Computed values

Task: estimate the MACE-MPA-0 (machine-learned potential) result for MoMn2Ga in Fm-3m.
Answer: bulk modulus B 220 GPa

Task: estimate the MACE-MPA-0 (machine-learned potential) result for Zr₄FeRu₃Co₁₆ in P4̄3m, no. 215.
Answer: bulk modulus B 177 GPa

Task: estimate the SevenNet-0 (machine-learned potential) result for Cs₂CuAgCrTe₄ in Cm, no. 8.
Answer: bulk modulus B 22 GPa

Q: What does PET-MAD-S 1.6 (machine-learned potential) give for Y₃Cu₂AgAl₃ in P6̄, no. 174?
A: The bulk modulus B is 78 GPa.

Task: estimate the SevenNet-l3i5 (machine-learned potential) result for CoNi₅Ga₂ in I4/mmm, no. 139.
Answer: bulk modulus B 190 GPa

Q: What does PET-MAD-S 1.6 (machine-learned potential) give for InGa₄AsSb₄ in Cm, no. 8?
A: The bulk modulus B is 49 GPa.

Q: What does GGA-PBEsol give for BaIr₂ in P4₃32, no. 212?
A: The bulk modulus B is 106 GPa.

Task: estimate the MACE-MPA-0+D3(BJ) (machine-learned potential) result for Li2AlGaSeTe3 in P1.
Answer: bulk modulus B 36 GPa

Task: estimate the GGA-PBEsol result for Ge₃SeTe₂ in P3m1, no. 156.
Answer: bulk modulus B 48 GPa

Task: estimate the HSE06 result for Rh₃InGaS₂ in R3̄m, no. 166.
Answer: bulk modulus B 122 GPa

Q: What does GGA-PBEsol give for MoRh₂Cu in I4/mmm, no. 139?
A: The bulk modulus B is 270 GPa.

Task: estimate the PET-MAD-S 1.6 (machine-learned potential) result for AgPSe in Pnma.
Answer: bulk modulus B 49 GPa

Task: estimate the GGA-PBEsol result for LaAuCuGa₂ in P4/nmm, no. 129.
Answer: bulk modulus B 100 GPa

Task: estimate the SevenNet-0 (machine-learned potential) result for CuIn₂PSe₂ in I4̄m2, no. 119.
Answer: bulk modulus B 53 GPa

Q: What does GGA-PBEsol give for Na₂LiRh₃S₆ in R3̄, no. 148?
A: The bulk modulus B is 74 GPa.

Q: What does GGA-PBEsol give for Rb2KAt3 in P-3m1?
A: The bulk modulus B is 10 GPa.

Q: What does r²SCAN give for PbCd3Se4 in Cm?
A: The bulk modulus B is 32 GPa.

Q: What does MACE-MPA-0 (machine-learned potential) give for FeRu₂Co₅Ni₂ in Cm, no. 8?
A: The bulk modulus B is 200 GPa.

Task: estimate the GGA-PBEsol result for CsKSiH6 in F-43m.
Answer: bulk modulus B 19 GPa

Q: What does PET-OMAD-S (machine-learned potential) give for Ti5NbTa2C6 in Amm2?
A: The bulk modulus B is 223 GPa.

Task: estimate the PET-MAD-S 1.6 (machine-learned potential) result for La3RhZn3Ge2 in P-62m.
Answer: bulk modulus B 67 GPa

Task: estimate the HISS result for CaYAsS in R3m, no. 160.
Answer: bulk modulus B 67 GPa

Q: What does r²SCAN give for Sr₂GaSiN in P2₁/m, no. 11?
A: The bulk modulus B is 55 GPa.

Experiment gives CaO (Fm-3m) a bulk modulus of 112 GPa (300 K, adiabatic).
Task: estimate the HSE06 result for rock-salt CaO in Fm-3m.
Answer: bulk modulus B 115 GPa

Task: estimate the PET-OMAD-S (machine-learned potential) result for Ta2NbP3 in R32.
Answer: bulk modulus B 191 GPa

Task: estimate the r²SCAN result for La₂Pt₂NiPd₇ in C2/m, no. 12.
Answer: bulk modulus B 151 GPa

Task: estimate the r²SCAN result for SrAu₂SnSe₄ in I222, no. 23.
Answer: bulk modulus B 25 GPa

Q: What does r²SCAN give for Sr₂Ni₂Pd₄Sn in C2, no. 5?
A: The bulk modulus B is 96 GPa.

Q: What does PET-MAD-S 1.6 (machine-learned potential) give for Fr8HfZrTe8 in Amm2?
A: The bulk modulus B is 10 GPa.

Task: estimate the MACE-MPA-0 (machine-learned potential) result for Y₂IrNi in Amm2, no. 38.
Answer: bulk modulus B 93 GPa

Task: estimate the r²SCAN result for Ga3AlP2As2 in Fmm2.
Answer: bulk modulus B 81 GPa

Q: What does GGA-PBEsol give for V₈Au in I4/mmm, no. 139?
A: The bulk modulus B is 202 GPa.